Simulation summary

- amorphous In-Ga-Zn oxide (In:Ga:Zn = 3:2:1), H atom (neighbours In at 1.98 Å (which has 4 O), In at 2.01 Å (5 O); nearest O at 2.68 and 2.70 Å) at an O vacancy holding one H (charge +1; as H on metal; the missing O was bonded to 2 In, 1 Ga and 1 Zn; nearest metals In at 2.0 Å, In at 2.1 Å, Ga at 2.7 Å, Zn at 2.9 Å and Zn at 3.0 Å): HSE06 on r²SCAN geometries (remark: such values missed their lab check, which had only other elements; a learned potential made the glass) ²H quadrupolar coupling constant (C_Q) 0.040 MHz, EFG asymmetry parameter η 0.32
- the reaction HCOOH* → COOH* + H* on Pt(111): rev-vdW-DF2 (remark: this method missed its lab check) activation energy (Ea) relative to the adsorbed reactant state 0.68 eV, transition-state energy relative to the gas-phase reactant 0.07 eV
- α-cristobalite SiO2(101) with 4.9 single silanols per nm², band of the Si-O stretch of OH bonded to Si (mixed with the bend of OH bonded to Si; motion of the slab's own bonds; 8 modes per cell) at the reacting site after the step O-SiMe3* + AlCl3 → O-AlCl2* + SiMe3Cl (earlier: SiMe3(NMe2) binds at O-H and loses NMe2 as HNMe2), 1.6 nm² cell: rev-vdW-DF2 (remark: not checked against measurements; the product may have lower forms) IR intensity per cell from the dynamic dipole normal to the surface 530 km/mol
- amorphous In-Ga-Zn-O (In:Ga:Zn = 2:1:2), O atom (bonded to 1 Ga and 2 Zn at 1.82 to 2.00 Å), sample 5, generated by quenching, no defect introduced: r²SCAN with semicore states (remark: such values missed their lab check; a learned potential made the glass) electric quadrupole coupling constant C_Q of the O-17 nucleus -2.15 MHz
- amorphous In-Ga-Zn-O (In:Ga:Zn = 4:1:1), O atom (bonded to 4 In; 3.70 Å from the defect) at an O vacancy (charge +2; the missing O was bonded to 3 In; nearest metals In at 2.3 Å, In at 2.5 Å, In at 2.8 Å, In at 3.0 Å and In at 3.1 Å): DFT-r2SCAN (remark: such values missed their lab check; a learned potential made the glass) electric quadrupole coupling constant C_Q of the O-17 nucleus -2.37 MHz, EFG asymmetry parameter η 0.82
- elementary step *PH → *H + *P on Cu(111): rev-vdW-DF2 (remark: not checked against measurements) ΔrE for separately adsorbed species -0.08 eV
- amorphous In-Ga-Zn-O (In:Ga:Zn = 2:3:1), O atom (bonded to 3 In and 1 Zn; to 4 In without the defect; 3.77 Å from the defect) at an O vacancy (charge +2; the missing O was bonded to 3 In and 1 Ga; nearest metals In at 2.4 Å, In at 2.4 Å, In at 2.5 Å, Ga at 2.6 Å and Ga at 2.6 Å): DFT-r2SCAN (remark: not checked against measurements; a learned potential made the glass; includes a lasting rearrangement of the glass; without the cell's charged background, about 0.2 eV higher per unit of positive charge; with the core hole its sign may differ) initial-state O 1s core-level binding energy shift relative to the O average in the defect-free film -0.28 eV, initial-state oxygen 1s core-electron binding energy minus that of the same atom without the defect -0.49 eV
- outward diffusion of N at the Sc-terminated ScSi(010) surface, axes c < a < b, 1.7 N atoms/nm², from its most stable site up to 2.15 Å deep to that on the surface: BEEF-vdW + harmonic transition-state theory on rescaled rev-vdW-DF2 geometries and vibrations (remark: not checked against measurements) log₁₀ rate constant (s⁻¹) at 200 °C -0.1, log₁₀ rate constant (s⁻¹) at 300 °C 2.2, log₁₀ rate constant (s⁻¹) at 400 °C 3.8
- amorphous In-Ga-Zn-O (In:Ga:Zn = 2:1:3), Zn atom (bonded to 4 O at 1.90 to 2.10 Å), sample 4, generated by quenching, no defect introduced: LAK on r²SCAN geometries (remark: such values missed their lab check; a learned potential made the glass) ⁶⁷Zn quadrupole coupling constant (C_Q) -26.5 MHz
- monoclinic ZrO2 [P21/c], Ga on Zr's site, charge +2, spin 3/2, about C1 symmetry, nucleus: O with 3 Zr at 2.09 to 2.17 Å and 1 O at 2.30 Å, 5.15 Å from the atom with the most spin: DFT-HSE06 (remark: a lower, rearranged state exists) ¹⁷O principal hyperfine coupling constant (smallest in magnitude) 0.18 MHz, intermediate-magnitude principal value of the ¹⁷O hyperfine tensor -0.20 MHz, largest-magnitude principal value of the ¹⁷O hyperfine tensor -48.9 MHz, A_iso^core(¹⁷O) 14.0 MHz
- interstitial Rh in amorphous GeO2, charge +2, Fermi level at the gap centre, ⟨lowest-energy site⟩ averaged over the simulation cells: HSE06 on r²SCAN geometries (remark: not checked against measurements; a learned potential made the glass) solution energy with a gas-phase Rh atom as reference -3.04 eV
- an O vacancy holding one H in amorphous In-Zn oxide (In:Zn = 5:1), Fermi level at the conduction band minimum, against ½O2 and ½H2: DFT-HSE06 (remark: a learned potential made the glass; not checked against measurements; some of its traps are shallow in r2SCAN, and may ionise in a larger cell; at some sites another trap is over 1 eV lower) σ of the defect formation energy E^f over all sampled sites for q = -1 0.54 eV
- Pt(CH2CHCH2)2 + GeH4 → PtH(CH2CHCH2) + GeH3CH2CHCH2 (gas-phase ligand exchange): r²SCAN-D4//ωB97X-D3(BJ) (remark: not checked against measurements) ΔHTS (298 K, singlet, step 2 of 2, vs. separated reactants) 68.2 kJ/mol
- Sc in place of Zn at the 180° domain wall on (21-30) in wurtzite ZnO, an IDB* with a kink every 2½ cells, whose step moves those kinks, charge +1, one defect per 89 Å² of wall: HSE06 on r²SCAN+rVV10 geometries (remark: not checked against measurements; uncorrected for its images' field, which can attract the wall) energy barrier for the DW to step through the point defect, easy direction of motion 0.214 eV, activation energy of the single wall step that crosses the defect, taken in the harder direction 0.215 eV, overall energy barrier for the domain wall to pass the defect, easier direction 0.544 eV, overall migration barrier of the domain wall past the defect in the harder direction 0.550 eV
- HfZrO4 [Pc], Y on Hf's site, polar orthorhombic phase, Hf and Zr in alternate (001) planes, charge +1, spin 1, about C1 symmetry, nucleus: Hf with 7 O at 2.01 to 2.20 Å, 2.2 Å from the atom with the most spin: DFT-HSE06 (remark: a lower, rearranged state exists; the defect's images may have set the spin's place; the isotropic part lacks core polarization) isotropic hyperfine coupling constant of ¹⁷⁷Hf -14.5 MHz, axial part (A∥ − A_iso)/2 of the ¹⁷⁷Hf hyperfine tensor -0.39 MHz
- gas-phase dissociative ionization e⁻ + Zr(OMe)4(SMe2) → Zr(OMe)3(SMe2)⁺ + OCH3 + 2 e⁻: ωB97M-V//ωB97X-D3(BJ) (remark: not checked against measurements) thermodynamic threshold (T = 0 K) 9.15 eV
- HCl/4H-SiC(11-20) at 14.9 HCl nm⁻², from the clean surface, periodic surface cell, 1.07 nm² in area: rev-vdW-DF2//r²SCAN+rVV10 (remark: a rebuilt layer, which a real surface needn't reach; r2SCAN+rVV10 missed its lab check on level shifts) ΔV_vac relative to the unmodified surface, referenced to the bulk-like potential in the slab interior 0.79 eV
- Sc in place of one Al atom in the top plane of the Al/Ir-terminated IrAl(110) surface: r²SCAN+rVV10 on rescaled rev-vdW-DF2 geometries (remark: the same calculation in rev-vdW-DF2 missed its lab check on pure metals) substitution energy E_sub (Sc on the Al site, elemental solid reference states) -0.57 eV, segregation energy ΔE_seg referenced to a like site 4.4 Å beneath the surface (negative values favour this site) -0.62 eV
- Si2N2O [Cmc21], C on N's site next to N on O's site, in its lowest form at each charge: DFT-r2SCAN (remark: not checked against measurements) V_rel (q = -1, EF = VBM) 9.9 Å^3, relaxation volume in charge state -1 with the Fermi level at the conduction band minimum -0.7 Å^3
- amorphous In-Ga oxide (In:Ga = 1:1), O atom (neighbours Ga at 1.82 Å (which has 4 O), Ga at 1.84 Å (4 O), In at 2.24 Å (6 O); 1.98 Å from the defect) at an O vacancy (charge +2; the missing O was bonded to 1 In and 2 Ga; nearest metals Ga at 2.2 Å, Ga at 2.3 Å, In at 2.5 Å, Ga at 2.8 Å and Ga at 3.6 Å): DFT-r2SCAN (remark: such values missed their lab check; a learned potential made the glass; the sign means little, as η is near 1) electric quadrupole coupling constant C_Q of the O-17 nucleus 4.73 MHz, EFG asymmetry parameter η 0.97
- unmodified TiN (100) surface, ordered monolayer of the alkyne C8H6 (R-C≡CH → RCC* + ½ H2, R = phenyl), surface density 3.2 molecules per nm², 2 in each cell: rev-vdW-DF2 (remark: not checked against measurements) monolayer formation energy per molecule from the uncoated substrate and the vapor (negative values favorable) -0.67 eV, area-normalized reaction energy with respect to the uncoated substrate and the vapor (negative values favorable) -2.2 eV/nm², substrate workfunction (WF) before SAM deposition 3.18 eV
- initially bare Al(110), then modified (added Br: 17.8 per nm²), recoil ejection of Br from the surface, kick along the outward normal to the Br atom, which has 1 Br-Al bond to the surface and is outermost, 0.90 nm² cell at 0 K: DFT-r2SCAN (remark: this method missed its lab check on differences between elements' cohesive energies) unrelaxed removal energy of neutral Br (all atoms fixed) 3.88 eV
- surface reaction SiH4_ad → SiH3_ad + H_ad on Si-terminated MoSi2(112) (tetragonal phase) in the presence of 4.8 coadsorbed Cl per nm², slab area 1.24 × 10⁻¹⁴ cm² per cell: harmonic transition-state theory on rev-vdW-DF2 (remark: this method missed its lab check on clean surfaces' barriers; the saddle has no imaginary mode on a rigid slab; any barrier to entering the layer is left out) common logarithm of the reaction probability per surface collision from the gas phase at 300 °C, layer blocking not included -3.5
- surface reaction H2O_ads → OH_ads + H_ads on Ir(211) with 9.1 × 10¹⁴ cm⁻² of preadsorbed O, slab area 1.09 × 10⁻¹⁴ cm² per cell: RPBE//rev-vdW-DF2 (remark: not checked against measurements; the layer rearranges into a lower form than its reference; the layer rearranges into a higher form than its reference, and a lower one may exist; the layer has a lower arrangement that the search missed; the search may have missed a lower arrangement of the layer) ΔrE for separately adsorbed species 0.77 eV
- amorphous In-Ga mixed oxide with a molar In-to-Ga ratio of 1:5, O atom (bonded to 3 Ga; 3.40 Å from the defect) at an O vacancy holding one H (charge +1; as H on metal; the missing O was bonded to 1 In and 2 Ga; nearest metals Ga at 1.8 Å, In at 2.3 Å, Ga at 3.0 Å, Ga at 3.6 Å and Ga at 3.7 Å): LAK on r²SCAN geometries (remark: such values missed their lab check; a learned potential made the glass; includes a lasting rearrangement of the glass) electric quadrupole coupling constant C_Q of the O-17 nucleus 4.74 MHz
- InGaZnO4 (amorphous, 6.9 surface OH per nm²), O atom (in C3H7AlO; bonded to C and Al, and to Ga of the surface) of the adsorbed product of the step O-H* + O-AlMe(OiPr)* → (O)2Al(OiPr)* + CH4 (earlier: AlMe2(OiPr) monomer binds at O-H and loses Me as CH4), coverage = 0.86/nm2: PBEsol ΔSCF on r²SCAN+rVV10 geometries (remark: not checked against measurements; one small patch, and a learned potential made the glass; the surface is metastable, as it has a lower form; the product may have lower forms) O 1s core-electron binding energy shift (ΔCEBE) from O bonded to both C and Al in an isolated (CH3)2AlOCH(CH3)2 molecule 0.11 eV
- iridium monosilicide (IrSi) [Pnma], Ta impurity, Δμi ≤ 0 and vacancy E_f ≥ 0 as the only bounds on the rich limits, no limits from other compounds: RPBE on r²SCAN geometries (remark: not checked against measurements) activation energy for interstitial diffusion at equilibrium under Ir-rich conditions, referenced to the most stable site 3.62 eV, activation energy for interstitial diffusion at equilibrium under Si-rich conditions, referenced to the most stable site 4.01 eV
- a shorted capacitor of polar (Pca21) Hf0.5Zr0.5O2 (001) between RuAl(110) electrodes, 8 cation planes thick, ordered alloy, CsCl-type RuAl strained to fit the film, abrupt single-domain model, polarization counted from cubic fluorite, with 1 O added for each outermost cation at its top interface, polarized toward the top interface, planes counted from the interface that the polarization points away from: r²SCAN+rVV10 (remark: not checked against measurements) polar cation–anion off-centring along the film normal in cation layer 2 0.27 angstrom, polar cation–anion off-centring along the film normal in cation layer 3 0.28 angstrom, polar cation–anion off-centring along the film normal in cation layer 4 0.29 angstrom, polar cation–anion off-centring along the film normal in cation layer 5 0.29 angstrom, polar cation–anion off-centring along the film normal in cation layer 6 0.28 angstrom, polar cation–anion off-centring along the film normal in cation layer 7 0.29 angstrom
- SH/H-terminated Ge(100)-(2×1) (one of each per dimer, all SH on the same side of the dimer row), band of the rock of CH3 bonded to N (mixed with the antisymmetric N-C stretch of CH3 bonded to N; the 3rd highest in wavenumber of 3 such; 6 modes per cell) at the reacting site after the step S-H* + Hf(NMe2)4 → S-Hf(NMe2)3* + HNMe2, computational cell 1.3 nm² in area: DFT-PBEsol (remark: not checked against measurements; the product may have lower forms; rough, from few k-points) IR intensity per cell summed over both in-plane directions 11 km/mol
- RuTi [Pm-3m], vacancy-mediated migration of Au, on the Ru sublattice, in a pair with one Ru vacancy: RPBE on r²SCAN geometries (remark: the same calculation in r2SCAN missed its lab check; an upper bound) extrinsic diffusion activation energy (fixed vacancy concentration) 3.53 eV
- amorphous In-Zn mixed oxide with a molar In-to-Zn ratio of 1:3, O atom (of a hydroxyl; neighbours Zn at 2.06 Å (which has 4 O), Zn at 2.07 Å (4 O), Zn at 2.12 Å (4 O); H at 0.972 Å; 0.97 Å from the defect) at interstitial H (charge +1; as a hydroxyl; nearest metals Zn at 2.3 Å, Zn at 2.4 Å, Zn at 2.5 Å, Zn at 2.8 Å and In at 3.3 Å): LAK with a full core hole on r²SCAN geometries (remark: such values missed their lab check; a learned potential made the glass; includes a lasting rearrangement of the glass) defect-induced shift of the same atom's O K-edge onset 1.93 eV, O K-edge absorption centroid shift relative to the same atom without the defect 0.48 eV
- fluorinated monoclinic HfO2(001) surface with 7.6 bridging F atoms per nm², reacted HBr (split into Br (on Hf) and H (on O)), coverage = 0.95/nm2: r²SCAN on r²SCAN+rVV10 geometries (remark: one of several forms of this termination; the surface is metastable, as it has a lower form; other products may be lower) vacuum level (VL) shift due to the adsorbate, referenced to the adsorbate-free surface 0.30 eV